Computed values

Within r2SCAN+rVV10, GaN with 8.33% cation-site In doping in the layered-hexagonal (h-BN-type) phase, layers held planar (film constrained in plane to the (0001) net of the wurtzite phase, equibiaxial strain +3%, alloy modeled by one Ga<sub>44</sub>In<sub>4</sub>N<sub>48</sub> SQS) is found to have an effective coordination number of Ga of 3.3, a mean bond length of gallium atoms of 1.910 angstrom, an effective coordination number of In of 4.1, a mean bond length of indium atoms of 2.121 angstrom, an effective coordination number of N of 3.2 and a mean bond length of nitrogen atoms of 1.919 angstrom.
Within DD-r2SCAN, a nitrogen–aluminum divacancy (Va<sub>N</sub>–Va<sub>Al</sub>) in 2H-AlN (total magnetic moment 0 μB for q = +2 and 1 μB for q = +1) (remark: the spin is unsure; may be a broken-symmetry spin state; such values missed their lab check) is found to have a reorganization energy in charge state +2, from the optimized geometry of charge state +1 of 0.78 eV, a Huang–Rhys factor for lattice relaxation after the charge-state change +1 → +2, evaluated in charge state +2 of 12, an accepting-mode phonon energy ħΩ for charge state +2, along the +2/+1 configuration coordinate of 58 meV, a reorganization energy in charge state +1, from the optimized geometry of charge state +2 of 0.83 eV, a Huang–Rhys factor for lattice relaxation after the charge-state change +2 → +1, evaluated in charge state +1 of 12 and an accepting-mode phonon energy ħΩ for charge state +1, along the +2/+1 configuration coordinate of 61 meV.
Within r²SCAN, Br diffusing interstitially in orthorhombic IrSi (Pnma, no. 62) (in its equilibrium configuration Br kicks out a host Si and occupies its site, at the rate-limiting transition state for 3D diffusion, Br coordinated by 4 Si and 2 Ir, host Si displaced off-lattice) is found to have a Bader charge on Br of -0.44 e and a Br Bader volume of 17.7 Å³.
One excess In atom in hexagonal MoP (P-6m2, no. 187) (having replaced one P by kick-out, that P pushed off its site) was studied in r²SCAN, where its Bader charge on In equals 0.17 e, its In magnetic moment equals 0 μ_B, its V<sub>rel</sub> equals 26.7 Å³, its d<sub>min</sub>(In-P) equals 2.53 angstrom and its d<sub>min</sub>(In-Mo) equals 2.59 angstrom.
A Ga atom (bonded to 4 O; 3.14 Å from the defect) at an O vacancy (charge +2; the missing O was bonded to 4 Ga; nearest metals Ga at 2.2 Å, Ga at 2.3 Å, Ga at 3.1 Å, Ga at 3.1 Å and Ga at 3.1 Å) in amorphous InGaO_x (In/Ga = 1/5) was studied in r²SCAN (remark: such values missed their lab check; a learned potential made the glass; includes a lasting rearrangement of the glass), where its ⁷¹Ga C_Q equals 31.0 MHz and its asymmetry parameter of the nuclear quadrupole interaction equals 0.54.
Within HSE06 on r2SCAN+rVV10 geometries, Al<sub>0.75</sub>Sc<sub>0.25</sub>N with 6.25% cation-site Si doping compensated by 2.08% cation-site vacancies in the layered-hexagonal (h-BN-type) phase, layers held planar (film constrained in plane to the (0001) net of the wurtzite phase, equibiaxial strain -1%, alloy modeled by one Al<sub>32</sub>Sc<sub>12</sub>Si<sub>3</sub>N<sub>48</sub> SQS) (remark: not checked against measurements) is found to have an energy relative to the wurtzite film of 347.5 meV per formula unit.
Within RPBE on rescaled r2SCAN geometries, the Mn-Mn pair (Mn on Ru's site) in Ru (P63/mmc) (96-site supercell, 2.67 Å apart, on lattice sites 2.65 Å apart, sharing 4 host neighbours, antiparallel moments) (remark: the same calculation in r2SCAN missed its lab check on indium's pairs in Cu and Ag; the functionals find different magnetic states) is found to have an E<sub>b</sub> (positive if bound) of 0.039 eV.
An In atom (with a share of the trapped electrons; neighbours O at 2.07, 2.13 and 2.18 Å; nearest metal Zn at 2.80 Å; 1.58 Å from the defect) at an O vacancy (charge 0; the missing O was bonded to 1 In, 2 Ga and 1 Zn; nearest metals In at 1.6 Å, Ga at 2.0 Å, Zn at 2.1 Å, Ga at 2.2 Å and Zn at 3.6 Å) in non-crystalline In–Ga–Zn oxide with [In]:[Ga]:[Zn] = 1:3:2 was studied in r²SCAN (remark: not checked against measurements; a learned potential made the glass; with the core hole its sign may differ), where its initial-state contribution to the In 1s binding energy shift from the average over In atoms in the defect-free film equals 0.06 eV and its ΔE<sub>B</sub>(In 1s, initial state) with respect to the same site in the defect-free cell equals 0.09 eV.
Within DD-r2SCAN, the Ga–Ga complex (Ga<sub>Si</sub>–Ga<sub>Si</sub>) in α-quartz SiO<sub>2</sub> (minimum-energy configuration at every charge state) (remark: not checked against measurements) is found to have a ΔV<sub>rel</sub> (q = -1, E<sub>F</sub> = E<sub>V</sub>) of 19.4 Å³ and a relaxation volume ΔV<sub>rel</sub> of the -1 charge state, Fermi energy at the conduction band edge of -1.3 Å³.
An O atom (bonded to 4 Zn at 1.88 to 2.09 Å) in amorphous InZnO_x (In/Zn = 1/5) (undefected host, quenched structure no. 4) was studied in HSE06 on r2SCAN geometries (remark: such values missed their lab check; a learned potential made the glass), where its NQCC C_Q for ¹⁷O equals 3.19 MHz.
The Mg_Cu–P_Cu defect pair in cubic Cu (Fm-3m, no. 225) (108-site cell, d<sub>pair</sub> = 4.40 Å, site-to-site distance 4.37 Å, 2 host neighbors in common) was studied in r²SCAN (remark: this method missed its lab check on indium's pairs in Cu and Ag), where its E<sub>b</sub> (positive if bound) equals 0.003 eV.
α-PbO<sub>2</sub>-structured TiO<sub>2</sub> with 1 In_Ti and 1 P_Ti substitutions in 16 formula units (most stable of the configurations tested, unstressed, P1 space group) was studied in HSE06 on r2SCAN+rVV10 geometries (remark: not checked against measurements; the α-PbO2-type cell's phonons weren't tested), where its calculated energy band gap equals 4.25 eV.
A Zn atom (bonded to 4 O at 1.88 to 2.03 Å) in amorphous GaZnO_x (Ga/Zn = 2/1) (undefected host, quenched structure no. 6) was studied in HSE06 on r2SCAN geometries (remark: such values missed their lab check; a learned potential made the glass), where its ⁶⁷Zn quadrupolar coupling constant C_Q equals -24.2 MHz.
Within r²SCAN, a Ge dangling bond backed by two Si and one Ge near the interface of SiO<sub>2</sub> on relaxed Si<sub>0.5</sub>Ge<sub>0.5</sub>(001) (1.4 Å into the Si0.5Ge0.5 from interface 1, total charge 0, reaction: Ge-H + H2O → Ge-OH + H2) (remark: one path at one site in one model; not checked against measurements) is found to have an E<sub>a</sub> (forward) of 1.53 eV, an E<sub>a</sub>,rev of 1.13 eV and an energy difference between final and initial states, E<sub>f</sub> − E<sub>i</sub> of 0.40 eV.
gas-phase ligand exchange between SiH<sub>2</sub>(CH<sub>2</sub>CH<sub>3</sub>)(N(CH<sub>3</sub>)<sub>2</sub>) and Zn(C<sub>2</sub>H<sub>5</sub>)<sub>2</sub> to give SiH(CH<sub>2</sub>CH<sub>3</sub>)<sub>2</sub>(N(CH<sub>3</sub>)<sub>2</sub>) and ZnH(C<sub>2</sub>H<sub>5</sub>) was studied in ωB97X-D3(BJ), where its newly formed Si–C bond distance in product 1 equals 1.87 angstrom, its MBO of the newly formed Si–C bond in product 1 equals 1.09, its first product's Hirshfeld charge on silicon equals 0.38 e, its new Zn–H bond length in the second product equals 1.54 angstrom, its Mayer's bond order for the new zinc-hydrogen bond in the second-listed product equals 0.94 and its Hirshfeld atomic charge of Zn in the second reaction product equals 0.41 e.
Within GGA-PBEsol, a single Pd adatom on the Ir(100) surface (remark: the same calculation in r2SCAN+rVV10 missed its lab check on barriers) is found to have an adatom migration barrier for hopping in the most favourable direction of 0.904 eV and an E<sub>a</sub> (exchange mechanism, adatom with surface atom) of 1.575 eV.
The recoil ejection of HfF3 from the surface of rearranged form of bare monoclinic HfO2(001), then modified (O replaced by 2 F: 2.8 per nm²) (kick along the outward normal to the group HfF3 as a whole with ligands that it shared with its neighbours, which has 4 Hf-O and 3 F-Hf bonds to the surface and whose Hf lies 1.60 Å below the highest atom, 1.06 nm² cell at 0 K, one trajectory after a recoil of 30.52 eV) was studied in r2SCAN molecular dynamics, where its perpendicular kinetic energy E<sub>⊥</sub> of HfF<sub>3</sub> at 227.13 fs equals 3.03 eV and its perpendicular kinetic energy E<sub>⊥</sub> of HfF<sub>3</sub> at 260.18 fs equals 2.60 eV.
Cleavage along a (001) plane doped with Cr at Mo sites in tetragonal MoSi<sub>2</sub> (I4/mmm, no. 139) (C11b structure, 2.44 Cr per nm² or 1 per 4 primitive cells of the plane, neutral cell, cut between atomic planes 1.33 Å apart, with Si outermost on both sides, with Cr in the crystal before cleaving) was studied in r²SCAN, where its Bader charge on Cr equals 0.40 e, its d<sub>min</sub>(Cr-Si) equals 2.564 angstrom and its expansion perpendicular to the sheet equals -0.05 angstrom.
Within DD-PBE0 on r2SCAN+rVV10 geometries, Be-alloyed rock-salt SrO containing 4 Be in place of Sr per 16 formula units (single SQS, zero stress, space group P1) (remark: not checked against measurements) is found to have a calculated energy band gap of 5.99 eV.
single Ca atom on suspended h-BN monolayer with a tetravacancy centred on one N whose 6 edge atoms are each terminated by one H (adatom at its adsorption site, supercell with 74 sheet atoms) was studied in r2SCAN+rVV10, where its energy of the highest occupied state referenced to the atom-side vacuum level equals -3.53 eV and its LUMO energy relative to the vacuum level on the atom's side equals -1.84 eV.
An ordered alloy with cadmium at a site fraction x = 1/8 on the indium sublattice of InP (F-43m, no. 216) (F-43m In<sub>7</sub>CdP<sub>8</sub> cell, zero net charge, [111] tensile loading, transverse and shear stresses relaxed) was studied in r²SCAN (remark: not checked against measurements; earlier instabilities weren't tested), where its ideal tensile strength (first maximum of the true stress) equals 12.6 GPa, its ε<sub>eng</sub> at peak tensile stress equals 17.5 % and its relative change in theoretical tensile strength σ<sub>th</sub> vs. the pure host equals 0.2 %.
N_Si + H near the SiO<sub>2</sub>/Si(001) interface (model 2) (0.8 Å into the a-SiO<sub>2</sub> from interface 1) was studied in r²SCAN (remark: one site in one model; shallow levels aren't counted; includes a wider rearrangement of the stack; its depth differs with its charge), where its stable defect charge state q from VBM to CBM of Si equals 0.00 e.
gaseous CF3CH2OH (name: 2,2,2-trifluoroethanol) was studied in G0W0@ωB97X-D3(BJ)//ωB97X-D3(BJ), where its binding energy of occupied level 1 counted down from the HOMO, degenerate levels counted once equals 12.0 eV, its binding energy of occupied level 2 counted down from the HOMO, degenerate levels counted once equals 13.6 eV, its binding energy of occupied level 3 counted down from the HOMO, degenerate levels counted once equals 15.3 eV, its binding energy of occupied level 4 counted down from the HOMO, degenerate levels counted once equals 15.4 eV, its binding energy of occupied level 5 counted down from the HOMO, degenerate levels counted once equals 15.7 eV and its binding energy of occupied level 6 counted down from the HOMO, degenerate levels counted once equals 16.0 eV.
An ordered monolayer of the sulfonic acid C8H18O3S (R-SO3H → RSO3* + ½ H2, R = octyl) on pristine Al(111) (4.84 molecules per square nanometre, with 1 in the computational cell) was studied in optB88-vdW on rev-vdW-DF2 geometries (remark: this kind of calculation missed its lab check; such changes were mostly too negative; noisy by about 0.05 eV; a thicker slab binds a little more weakly), where its overlayer-induced change in work function ΔW equals -1.92 eV.
Mg on Zn's site next to W on In's site in InGaZnO4 (P2/m) (Ga and Zn ordered in rows, charge +2, spin 1/2, on the In site with 6 O at a mean 2.19 Å, about C1 symmetry, nucleus: In with 6 O at 2.13 to 2.29 Å, 3.35 Å from the atom with the most spin, mean of 2 alike) was studied in PBEsol on HSE06 geometries (remark: sensitive to the k-mesh; the isotropic part lacks core polarization), where its ¹¹⁵In isotropic hyperfine constant equals 685 MHz and its axial component of the ¹¹⁵In hyperfine tensor, (A∥ − a<sub>iso</sub>)/2 equals 5.69 MHz.
the SiF<sub>3</sub>-OSiH<sub>3</sub> cluster model of SiO<sub>2</sub> at the third transition state of silicon–oxygen bond scission by H<sub>2</sub>F<sub>3</sub>⁻ in water (3 further explicit waters, etchant at 1 mol/L, associative path; at this point: Si-O breaks) was studied in B3LYP-D4/C-PCM, where its Si–O distance to the leaving group equals 3.066 angstrom and its magnitude of the imaginary wavenumber equals 53 cm-1.
Within HISS, the C–Sn complex (C<sub>i</sub>–Sn<sub>Si</sub>) in diamond cubic Si (Fd-3m, no. 227) (total magnetic moment 1 μB for q = +1 and 0 μB for q = 0) (remark: such barriers missed their lab check, and real ones can be far lower) is found to have a classical electron capture barrier at charge +1 from the configuration coordinate diagram of 1.19 eV, a Marcus barrier for conduction-band electron capture by the +1 charge state of 1.15 eV, a classical thermal barrier for hole capture from the 1D configuration-coordinate model, starting charge state 0 of 0.33 eV and a Marcus barrier height for hole trapping at the defect with charge 0 of 0.25 eV.
Within RPBE on rescaled r2SCAN geometries, the W-C pair (W on Mo's site and interstitial C) in Mo (Im-3m) (108-site supercell, 3.94 Å apart, sharing 1 host neighbour, C beside 6 Mo) (remark: not checked against measurements) is found to have an E<sub>b</sub> (positive if bound) of -0.030 eV.
Within r2SCAN+rVV10, hydroxylated cubic bixbyite Y<sub>2</sub>O<sub>3</sub>(111) (initial bridging OH density 3.1 nm⁻²) at an adsorbed HCl coverage of 4.1 nm⁻² (in-plane supercell area: 1.94 nm2) (remark: a rebuilt layer, which a real surface needn't reach) is found to have a mean Bader charge of added Cl bonded to 3 Y of -0.80 e and an average Cl–Y distance for added Cl with 3 bonded Y neighbours of 2.895 angstrom.
Within RPBE//rev-vdW-DF2, Ti(CH3CH(CH3)O)3(CH3C(CH3)O) adsorbed on Si/Ti-terminated Ti5Si3(0001) (remark: the same calculation in rev-vdW-DF2 missed its lab check; the program warned about an electronic state) is found to have an E<sub>form</sub> using solid Ti and CH<sub>4</sub>, H<sub>2</sub>O and H<sub>2</sub> gases as references of 7.02 eV.
Within transition-state theory on r2SCAN+rVV10 with rev-vdW-DF2's prefactor, a lone zirconium adatom on otherwise adsorbate-free β-Mo<sub>2</sub>N(001) (remark: this method missed its lab check on barriers; the slab's magnetism may be an artefact) is found to have an adatom hop rate per path along the easy diffusion direction at 25 °C of 0.088 s⁻¹, an adatom hop rate per path along the easy diffusion direction at 100 °C of 41 s⁻¹, an adatom hop rate per path along the easy diffusion direction at 250 °C of 45000 s⁻¹ and an adatom hop rate per path along the easy diffusion direction at 400 °C of 2.2e+06 s⁻¹.
Within HSE06 on r2SCAN geometries, an In atom (bonded to 6 O at 2.10 to 2.45 Å) in non-crystalline In–Ga–Zn oxide with [In]:[Ga]:[Zn] = 3:1:1 (undefected host, quenched structure no. 6) (remark: such values missed their lab check, which had only other elements; a learned potential made the glass) is found to have a C_Q (e²qQ/h) of ¹¹⁵In of -147 MHz.